Crystal	Symmetry	System	Method	Remark	Result
Ga6InP2N2Sb3	Cm	-	PET-OMat-S (machine-learned potential)	-	Debye temperature (elastic) 277.1 K
Al3Ga3P4As2	Pm	neutral Al vacancy (V_Al) (site 3 of 3), periodic cell with 24 atoms	MS1	doubtful: the moment doesn't fit the electron count, so bands are partly filled on this k-mesh	total spin moment per cell 1.222 Bohr magnetons; maximum atom-resolved spin moment 0.294 Bohr magnetons
Ge3As2P	C2/m	neutral interstitial O atom (O_i), periodic cell with 36 atoms	r2SCAN+D3(BJ)	-	largest displacement magnitude among host-lattice atoms 0.102 Å
NiCoFeMn	I-4m2	-	DFT-PBEsol	-	bulk elastic modulus 244 GPa
GaSi3C3N	Pm	neutral Ga vacancy (V_Ga), 32-atom simulation cell, with respect to the elemental phases	TM	doubtful: it includes the strain energy of another functional's geometry	ΔEf 5.71 eV
Al5FeSc	P4/mmm	-	rSCAN	doubtful: the average over energy may be far from the value at the Fermi level itself, and can even change the other way	electronic DOS in a window of about ±0.4 eV centered on the Fermi energy 0.413 states/eV per atom
PdIrCa2N2	Pmmm	-	PET-OMat-S (machine-learned potential)	-	volume 17.0 Å^3/atom
HgCd2Mg2Te5	C2	neutral antisite Te on the Cd sublattice (Te_Cd), periodic cell with 30 atoms	DFT-r2SCAN	-	mean outward displacement of first-shell atoms from the defect site 0.203 Å; largest displacement magnitude among host-lattice atoms 0.323 Å
MnScAsO	P4/nmm	neutral Mn vacancy (V_Mn), periodic cell with 32 atoms	DFT-PBEsol	doubtful	total spin moment per cell 11.25 Bohr magnetons
Ag2AsSe3	Imm2	(010) surface, 12.0 Å thick layer	SG4	-	electronic DOS in a window of about ±0.2 eV centered on the Fermi energy 0.425 states/eV per atom
Zn3AlAu2Sc3	Cm	-	DFT-PBEsol	-	formation enthalpy -0.59 eV atom⁻¹
BaLaPd2Sb2	P-3m1	(11-20) surface, 4.6 Å film	MACE-MPA-0 (machine-learned potential)	-	surface formation energy 0.80 J/m²
ZrTiAg	I4mm	(100) surface, 9.3 Å film	r2SCAN+SOC	-	electron work function 3.40 eV
Ba2BiTaO6	R-3	neutral O vacancy, 40-atom cell, from the pure elements	DFT-PBEsol	doubtful	ΔEf 4.25 eV
InZnLa2	P4/mmm	(110) surface, 10.6 Å thick layer	vdW-DF2	doubtful: the cells may differ in a second way, such as a distortion that only some of them made, so their differences needn't come from the stated change	electron work function 3.36 eV
Si7C	I-42m	(100) surface, 10.3 Å thick layer	Tersoff (force field)	-	surface formation energy 2.22 J/m²
Zn2LaSrSi2	P-3m1	-	PET-OMat-S (machine-learned potential)	-	elastic stiffness constant C44 39.12 GPa; Poisson's ratio (Hill) 0.201; longitudinal sound velocity vl (polycrystalline) 4.978 km/s; polycrystalline shear wave velocity 3.046 km/s; Debye temperature (elastic) 349.8 K
Ga4CaO7	C2/c	W replacing Ca (W_Ca), 1 in every 4 substituted	DFT-HSE06	-	substitution energy E_sub 8.57 eV
Y5Si3	P6_3/mcm	Zn replacing Si (Zn_Si), 1 in every 12 substituted	DFT (LDA)	-	electronic DOS in a window of about ±0.4 eV centered on the Fermi energy 0.751 states/eV per atom
NaSrBi	P-62m	-	WC	-	volume 32.9 Å^3/atom
hexagonal YSi2	-	(10-11) surface, 13.1 Å thick layer	DFT-PBEsol	-	electronic DOS in a window of about ±0.2 eV centered on the Fermi energy 0.513 states/eV per atom
Zn2MgS3	Imm2	(010) surface, 17.4 Å thick layer	DFT-HSE06	-	surface formation energy 0.46 J/m²
AlAuHf	P-62m	-	MACE-MPA-0 (machine-learned potential)	-	volume 18.3 Å^3/atom
Mn2AlB2 MAB phase	Cmmm	Pd substituting for Mn, 1 in 10	DFT (LDA)	-	electronic DOS in a window of about ±0.4 eV centered on the Fermi energy 0.631 states/eV per atom; spin polarization near EF 5.05 %; total spin moment per cell 1.969 Bohr magnetons; maximum atom-resolved spin moment 0.547 Bohr magnetons